Calculated properties

Formula	System	Theory	Remark	Magnetic moment per atom [μB/atom]
VCr4Al	(101)-oriented film, approx. thickness 8 Å, Fe instead of the outermost Cr	WC	doubtful	0.38